When CdCl2-type NiI2 in R-3m is calculated with r2SCAN+rVV10, the energy difference ΔE = E(AFM) − E(FM) with both states in the same structure is -11.9 meV per magnetic atom, the Δ(E_AFM − EFM) per +1% volumetric strain is 1.23 meV per magnetic atom, the ratio of magnetic moment magnitudes, parallel to antiparallel spin order is 1.01, the relative volume excess of the ferromagnetic state over the antiparallel spin state is 0.96 %, the relative reduction in EFM − E_AFM at ΔV/V = +1% is 10.4 % and the energy difference EFM − E_AFM at the same geometry is 12 meV per magnetic atom.
When Ni6MnO7 in R-3m, #166 is calculated with r2SCAN+U, the mean atomic volume is 9.4 Å³ per atom.
We ran DFT-r2SCAN on AgCrP2S6 in P2/c and found that its largest atomic magnetic moment is 2.72 μB, its magnetisation μ0M is 0.00 T and its lowest energy among non-FM spin configurations, referenced to FM is -26 meV per magnetic atom.
When LaCeBi in I4/mmm, #139 is calculated with DFT-r2SCAN, the mean atomic volume is 33.2 Å³ per atom.
When BeFe2O4 in Pnma, #62 is calculated with DFT-r2SCAN, the E_form is -2.00 eV atom⁻¹.
When Hf2O(BO3)2 in Immm, #71 is calculated with DFT-PBE, the mean atomic volume is 12.7 Å³ per atom.
When KCuAlF6 in P-42_1m, #113 is calculated with r2SCAN+rVV10, the largest atomic magnetic moment is 0.71 μB, the magnetisation μ0M is 0.00 T and the lowest energy among non-FM spin configurations, referenced to FM is -110 meV per magnetic atom.
We ran DFT-r2SCAN on antiperovskite Ca3PbN and found that its bulk elastic modulus is 56 GPa.
When YFe2Si2 in I4/mmm, #139 (double counting: fixed, kelvin: 600) is calculated with PBEsol+DMFT at 600 K with a fixed double counting, paramagnetic, the paramagnetic DMFT band gap is 0.0 eV, the DMFT mass renormalization is 2.6, the DMFT electronic specific heat coefficient per formula unit is 41.8 mJ/(mol K²), the largest dynamically screened local magnetic moment along a single axis in the paramagnetic phase (DMFT) is 1.3 μB and the largest instantaneous local magnetic moment along one axis from DMFT is 2.07 μB.
When KCaO3(O2)2 in C2, #5 is calculated with DFT-r2SCAN, the magnetic moment per atom is 0.00 μ_B/atom.
When Ba3ZnTiN4 in P4/nmm is calculated with DFT-r2SCAN, the magnetic moment per atom is 0.00 μ_B/atom.
We ran r2SCAN+U on CrWCl6 in P-31m and found that its E_form is -1.20 eV atom⁻¹.
We ran DFT-r2SCAN on Cs2Sr2W2O9 in P-3m1, #164 and found that its density ρ is 6.95 g/cm3, its decomposition energy ΔEd (compound minus competing phases) is 81 meV per atom and its cohesive energy is 5.70 eV atom⁻¹.
We ran r2SCAN+rVV10 on Cs3TlF4 in I4/mmm, #139 and found that its density ρ is 5.64 g/cm3, its decomposition energy ΔEd (compound minus competing phases) is 29 meV per atom and its cohesive energy is 3.66 eV atom⁻¹.
We ran DFT-PBE on MnPd3 in P6_3/mmc, #194 and found that its E_form is -0.19 eV atom⁻¹.
When NaScTi2O6 in Pmc2_1, #26 is calculated with DFT-r2SCAN, the calculated band-gap energy is 3.28 eV.
When ThSnOS2 in P4/nmm, #129 is calculated with r2SCAN+rVV10, the E_form is -2.21 eV atom⁻¹.
We ran DFT-r2SCAN on NbO2 in I41/a and found that its r2SCAN electronic dielectric constant is 10.92. Measurements on NbO2 (low-temperature tetragonal, I41/a) find an electronic permittivity of 7.4 (along c, 298 K, IR reflectance oscillator fit).
We ran r2SCAN+U on Mg8Mn3O11 in R-3m, #166 and found that its mean atomic volume is 9.8 Å³ per atom.
We ran DFT-r2SCAN on HfZrAl4 in P-3m1, #164 and found that its magnetic moment per atom is 0.00 μ_B/atom.
We ran r2SCAN+U on LiNiAlO3 in P3_112, #151 and found that its magnetic moment per atom is 0.00 μ_B/atom.
We ran DFT-r2SCAN on Li2MgGe in Fm-3m, #225 and found that its density ρ is 2.94 g/cm3, its cohesive energy is 2.48 eV atom⁻¹ and its DOS(EF) is 0.17 per eV per atom.
When Fr2ZrAs2 in Pn-3m, #224 is calculated with r2SCAN+rVV10, the density ρ is 6.23 g/cm3 and the decomposition energy ΔEd (compound minus competing phases) is 29 meV per atom.
We ran DFT-r2SCAN on SrPdInF in P4/nmm and found that its density ρ is 6.31 g/cm3, its cohesive energy is 4.20 eV atom⁻¹ and its DOS(EF) is 0.133 per eV per atom.
When MnFeGe in P4/nmm, #129 is calculated with r2SCAN+rVV10, the density ρ is 7.61 g/cm3, the decomposition energy ΔEd (compound minus competing phases) is 27 meV per atom, the cohesive energy is 4.30 eV atom⁻¹ and the DOS(EF) is 0.48 per eV per atom.
We ran DFT-r2SCAN on Zr2GaC in P6_3/mmc, #194 and found that its density ρ is 6.45 g/cm3, its decomposition energy ΔEd (compound minus competing phases) is 37 meV per atom and its DOS(EF) is 0.29 per eV per atom.
When KNi5Ge3 in Cmcm is calculated with DFT-r2SCAN, the magnetic moment per atom is 0.00 μ_B/atom.
When NiSnO2(OH)2 in P2_1, #4 is calculated with DFT (LDA), the E_form is -1.43 eV atom⁻¹.
We ran r2SCAN+U on K2FeBr4 in P-1, #2 (remark: the magnetic order is undecided) and found that its largest atomic magnetic moment is 3.54 μB, its magnetisation μ0M is 0.00 T and its lowest energy among non-FM spin configurations, referenced to FM is 0.0 meV per magnetic atom.
When MnPtGe2O6 in Cmmm, #65 is calculated with DFT-r2SCAN, the E_form is -1.51 eV atom⁻¹.
We ran DFT-r2SCAN on ScMgAg in P4/mmm, #123 and found that its mean atomic volume is 20.6 Å³ per atom.
When K3Au4Te8 in P4/m, #83 is calculated with r2SCAN+rVV10, the mean atomic volume is 33.2 Å³ per atom.